O on C's site next to P on Si's site in 3C-SiC in F-43m (3C polytype, charge +1, C3v symmetry) was studied in HSE06 at r2SCAN's lattice, where its average O–Si bond length over 3 bonds to the defect O equals 1.809 angstrom and its average P–C bond length over 3 bonds to the defect P equals 1.843 angstrom.